1. (110)-oriented AgAu₄Ni surface (#123), d_slab = 8.1 Å: r2SCAN electron work function 4.94 eV
2. Se₁₀Sn₂TaTi₂ (#12), 2D form, number of layers: 2: HSE06+D3(BJ) (remark: doubtful: the cells may differ in a second way, such as a distortion that only some of them made, so their differences needn't come from the stated change) D(E) averaged from about 0.2 eV below to about 0.2 eV above E_F 0.238 states/eV per atom
3. Ba₃Br₄Mg₂S₄Sr (#38): PET-MAD-S 1.6 (machine-learned potential) V/N 28.8 Å³/atom
4. (100)-oriented CdHg₄Se₃Te₂ surface (#44), d_slab = 8.9 Å: r2SCAN valence band maximum below the vacuum level 5.40 eV
5. AlCTa₃ (#63), Hf replacing Ta (HfTa) (15-fold site), 16.7% Hf-doped: r2SCAN a 3.216 angstrom, length of lattice vector b 11.03 angstrom, cell length c 8.523 angstrom, avg. dopant–NN distance (2 neighbors) 2.239 angstrom, ΔV_atom/V_atom 2.226 %
6. Zr2ZnGa3 (R-3m): r2SCAN a 5.257 angstrom, cell length c 12.64 angstrom
7. Cd₆HgMgTe₈ (#6), Br replacing Te (BrTe) (site 7 of 8), on 1 of 16 sublattice sites: HSE06 calculated largest gap near E_F 1.106 eV, calculated HOMO-LUMO gap 0.000 eV
8. (010)-oriented Sc₃SiTe₂ surface (#12), d_slab = 18.0 Å: r²SCAN+SOC D(E) averaged from about 0.2 eV below to about 0.2 eV above E_F 0.441 states/eV per atom
9. ordered SnS₁.₅Te₀.₅, Nb replacing Sn (NbSn) (next to 4 S and 2 Te) in a sheet, on 1 of 12 sublattice sites: r2SCAN calculated largest gap near E_F 0.549 eV, calculated HOMO-LUMO gap 0.000 eV
10. InNi₆Sn (#187), neutral C interstitial (Cᵢ), 24-atom cell, μ_i = μ_i(pure element): SevenNet-l3i5 (machine-learned potential) defect formation energy -0.10 eV
11. Mg2Pd3Sn (C2/m): SG4 V/N 16.2 Å³/atom
12. (110)-oriented ordered Ba₀.₅Sr₀.₂₅Ca₀.₂₅ surface (#216), d_slab = 9.9 Å: r²SCAN+SOC surface energy σ 0.38 J/m^2
13. NbSn3S8, neutral Nb-on-Sn antisite (site 1 of 2) in a sheet, 36-atom cell: SOGGA D(E) averaged from about 0.4 eV below to about 0.4 eV above E_F 0.206 states/eV per atom
14. AlB₈Nb₂Ta (#191), vanadium replacing Ta, on 1 of 4 sublattice sites: r²SCAN+rVV10+SOC substitutional energy -0.19 eV
15. (11-20)-oriented Al₃CoNiRh surface (#156), d_slab = 4.1 Å: HSE06 magnetization M 0.25 μ_B/atom
16. (110)-oriented La₂MgO₄ surface (#64), d_slab = 10.0 Å: r2SCAN valence band maximum below the vacuum level 4.84 eV